Ti-Ni-Al compound TiNi2Al3 in P-3m1, No. 164, neutral Ni-site vacancy, 24-atom supercell by DFT (PBEsol) -> density of states N(E) averaged over approximately EF ± 0.4 eV 0.757 states/eV per atom
Fe-Co-Ni compound Fe8CoNi7 in P2/m, No. 10 by DFT (PBE) -> density of states N(E) averaged over approximately EF ± 0.4 eV 0.775 states/eV per atom, spin polarisation near the Fermi level -37.15 %, largest atomic spin magnetic moment 2.729 Bohr magnetons
S-MgCuAl2, neutral Mg-site vacancy, 32-atom supercell by DFT (PBE) -> density of states N(E) averaged over approximately EF ± 0.4 eV 0.289 states/eV per atom
Nb2VN3 in P-6m2, Ta substituting for Nb (site 1 of 2), 25% Ta by optB88-vdW -> density of states N(E) averaged over approximately EF ± 0.4 eV 0.196 states/eV per atom
tin germanide (SnGe9) in Cm, No. 8 by DFT-LDA -> density of states N(E) averaged over approximately EF ± 0.4 eV 0.058 states/eV per atom
NbWS2Se2 in P-6m2, No. 187 by LAK -> density of states N(E) averaged over approximately EF ± 0.4 eV 0.352 states/eV per atom
In2CO in R3m, No. 160, neutral In-site vacancy (next to 1 C and 3 O), 28-atom supercell by DFT (PBE) -> density of states N(E) averaged over approximately EF ± 0.4 eV 0.252 states/eV per atom
NbSiC2 in R3m, No. 160, As-for-C substitution (3-fold site), on 1 of 14 sublattice sites by LAK -> density of states N(E) averaged over approximately EF ± 0.4 eV 0.313 states/eV per atom
tetragonal WSi2 in I4/mmm, No. 139, Ta-for-W substitution, on 1 of 9 sublattice sites by DFT (PBE) -> density of states N(E) averaged over approximately EF ± 0.4 eV 0.167 states/eV per atom
LiAl in I41/amd, under -0.75% of biaxial strain in the (001) plane by AM05 (remark: doubtful: the k-mesh, or the interpolation on it, may be too coarse) -> density of states N(E) averaged over approximately EF ± 0.4 eV 0.172 states/eV per atom
tin copper telluride (Sn2Cu5Te7) in C2, No. 5, In-for-Cu substitution (site 2 of 3), 10% In substitution by DFT (PBEsol) -> density of states N(E) averaged over approximately EF ± 0.4 eV 0.243 states/eV per atom
Si3C2Ge in Pmm2, No. 25 by DFT (PBE) -> density of states N(E) averaged over approximately EF ± 0.4 eV 0.133 states/eV per atom
CsCl-type AlRh by MS2 (remark: doubtful) -> density of states N(E) averaged over approximately EF ± 0.4 eV 0.268 states/eV per atom
Pt4GeSi3 in Pm, No. 6, neutral Pt-site vacancy (site 3 of 4), 32-atom supercell by DFT (PBE) -> density of states N(E) averaged over approximately EF ± 0.4 eV 0.258 states/eV per atom
MgCu2-type SrAl2, neutral Al-site vacancy, 48-atom supercell by r2SCAN meta-GGA (remark: doubtful: the average over energy may be far from the value at the Fermi level itself, and can even change the other way) -> density of states N(E) averaged over approximately EF ± 0.4 eV 0.499 states/eV per atom
hcp Co in P63/mmc, No. 194, Pt substitutional, on 1 of 36 sublattice sites by r2SCAN meta-GGA -> density of states N(E) averaged over approximately EF ± 0.4 eV 0.797 states/eV per atom, spin polarisation near the Fermi level -66.18 %, total spin moment ms of the cell 60.01 Bohr magnetons, largest atomic spin magnetic moment 1.860 Bohr magnetons
sodium hydride (Na2H) in P-3m1, No. 164 by DFT-LDA -> density of states N(E) averaged over approximately EF ± 0.4 eV 0.193 states/eV per atom
Ga-Sn compound GaSn in I-4m2, No. 119, Al-for-Sn substitution, on 1 of 16 sublattice sites by DFT (PBE) -> density of states N(E) averaged over approximately EF ± 0.4 eV 0.534 states/eV per atom
Ga5As2Sb3 in R3m, No. 160, Ge-for-Ga substitution (site 4 of 5), 6.67% Ge substitution by r2SCAN meta-GGA -> density of states N(E) averaged over approximately EF ± 0.4 eV 0.164 states/eV per atom
tantalum tungsten sulfide (TaWS4), La-for-Ta substitution in a sheet, on 1 of 6 sublattice sites by DFT (PBEsol) -> density of states N(E) averaged over approximately EF ± 0.4 eV 0.369 states/eV per atom
hafnium titanium selenide (HfTiSe4) in P-3m1, No. 164, neutral Ti-site vacancy, 24-atom supercell by r2SCAN meta-GGA -> density of states N(E) averaged over approximately EF ± 0.4 eV 0.366 states/eV per atom
CSi3 in P-4m2, No. 115, neutral Si-site vacancy (next to 2 C), 32-atom supercell by DFT (PBEsol) -> density of states N(E) averaged over approximately EF ± 0.4 eV 0.205 states/eV per atom
tungsten molybdenum carbide (WMoC2) in Pmm2, No. 25, Nb-for-Mo substitution, 12.5% Nb substitution by DFT (PBEsol) -> density of states N(E) averaged over approximately EF ± 0.4 eV 0.228 states/eV per atom
iron selenide (FeSe) in P63/mmc, No. 194, (11-20) facet, 3.7-Å-thick slab by DFT (PBEsol) -> density of states N(E) averaged over approximately EF ± 0.4 eV 1.253 states/eV per atom, spin polarisation near the Fermi level -41.96 %, largest atomic spin magnetic moment 0.982 Bohr magnetons
InAuAl2P4 in Pmm2, neutral P-on-Au antisite, 32-atom cell by revPBE+D3(BJ) -> density of states N(E) averaged over approximately EF ± 0.4 eV 0.249 states/eV per atom
NbSi3C4 in P3m1, No. 156 by WC -> density of states N(E) averaged over approximately EF ± 0.4 eV 0.254 states/eV per atom
rutile IrO2, N-for-O substitution, on 1 of 16 sublattice sites by DFT (PBEsol) -> density of states N(E) averaged over approximately EF ± 0.4 eV 0.446 states/eV per atom
Fe-Pt-Co compound FePt2Co in P4/mmm, No. 123, Cu-for-Fe substitution, on 1 of 8 sublattice sites by DFT (PBEsol) -> density of states N(E) averaged over approximately EF ± 0.4 eV 0.933 states/eV per atom, spin polarisation near the Fermi level -39.22 %, total spin moment ms of the cell 41.04 Bohr magnetons, largest atomic spin magnetic moment 3.003 Bohr magnetons
LiFeP in P4/nmm, Sb substituting for P, 1 in 8 by rev-vdW-DF2 (remark: doubtful) -> density of states N(E) averaged over approximately EF ± 0.4 eV 0.513 states/eV per atom
CuAl2-type CrSb2 in I4/mcm, neutral Sb vacancy, 24-atom cell by r2SCAN meta-GGA -> density of states N(E) averaged over approximately EF ± 0.4 eV 0.569 states/eV per atom, spin polarisation near the Fermi level 8.47 %, total spin moment ms of the cell 22.34 Bohr magnetons, largest atomic spin magnetic moment 3.134 Bohr magnetons
yttrium titanium silicide (YTiSi) in P4/nmm, No. 129, vanadium-for-Ti substitution, 25% V substitution by rev-vdW-DF2 -> density of states N(E) averaged over approximately EF ± 0.4 eV 1.039 states/eV per atom
WSiC2 in P3m1, No. 156, Ta-for-W substitution (site 1 of 2), on 1 of 8 sublattice sites by vdW-DF-cx -> density of states N(E) averaged over approximately EF ± 0.4 eV 0.333 states/eV per atom